Calculated properties

| crystal | space group | case | method | result |
|---|---|---|---|---|
| LaGe5 | Immm, No. 71 | biaxially strained by +0.75% in the (100) plane | PET-OMat-S (machine-learned potential) | strain energy 0.783 meV atom⁻¹; average in-plane stress (tensile positive) 0.799 GPa |
| ordered Mg0.25Cd0.75Te | Pmm2, No. 25 | under +3.6% shear between [001] and [010] | hybrid DFT (HSE06) | theoretical direct gap Eg,dir 1.813 eV; strain energy 2.809 meV atom⁻¹; stress in shear 0.714 GPa |
| TaPdRhAl | I4/mmm, No. 139 | - | SCAN+rVV10 | density of states within about 0.4 eV of the Fermi energy 0.377 states/eV per atom; excess enthalpy over a mechanical mixture of P4/mmm TaRh2Al and P4/mmm TaPd2Al -12.19 meV atom⁻¹ |
| c-BAs | - | +3% strain along the [001] axis, no transverse cell relaxation | DFT (LDA) | softest optical mode frequency at q = 0 (negative if unstable) 680.6 cm-1 |